Σ33 (441)[1-10] symmetric tilt grain boundary in CsCl-type RhAl; DFT-r2SCAN; nearest-neighbor Al-Al distance (shortest) 2.49 Å; minimum Al-Rh distance 2.38 Å; nearest-neighbor Rh-Rh distance (shortest) 2.75 Å
AuAl2 (space group Fm-3m), fluorite-type structure, in shear on (001) along [100], other stresses relaxed; DFT-r2SCAN (remark: the structure may change to another form before the highest stress); d_min(Al–Al) at peak stress (neighbor pairs of the unstrained lattice) 2.79 Å; largest separation of initially neighboring aluminum atoms at the highest stress reached 3.86 Å; smallest gold–aluminum separation at maximum stress between atoms that were neighbours at zero strain 2.6 Å; d_max(Au–Al) at peak stress over pairs that are neighbors at zero strain 2.66 Å
monoclinic Co2Al9 (space group P21/c); rev-vdW-DF2; nearest-neighbor Al-Al distance 2.693 Å; minimum Al-Co distance 2.373 Å
Σ31 (7-32)[11-2] symmetric tilt grain boundary in CsCl-type IrAl; DFT-r2SCAN; nearest-neighbor Al-Al distance (shortest) 2.49 Å; minimum Al-Ir distance 2.41 Å; nearest-neighbor Ir-Ir distance (shortest) 2.50 Å
Σ5 (310)[001] symmetric tilt grain boundary in CsCl-type NiAl; DFT-r2SCAN; nearest-neighbor Al-Al distance (shortest) 2.55 Å; minimum Al-Ni distance 2.41 Å; nearest-neighbor Ni-Ni distance (shortest) 2.36 Å
Al substituting for Sc at the Σ3 (112)[1-10] symmetric tilt grain boundary in L12 Al3Sc, 0.61 solute atoms/nm²; DFT-r2SCAN; nearest-neighbor Al-Al distance (shortest) 2.84 Å; minimum Al-Sc distance 2.89 Å; Q_Bader of solute Al -0.21 e; GB expansion along the plane normal, referenced to the clean GB 0.00 Å
the Σ11 (77-1)/(-5-57)[1-10] asymmetric tilt grain boundary in fcc Al; DFT-r2SCAN; nearest-neighbor Al-Al distance (shortest) 2.60 Å
Σ3 [1-10] asymmetric tilt grain boundary joining (44-5) and (-2-27) grain faces in CsCl-type RuAl; DFT-r2SCAN; nearest-neighbor Al-Al distance (shortest) 2.54 Å; minimum Al-Ru distance 2.40 Å; nearest-neighbor Ru-Ru distance (shortest) 2.50 Å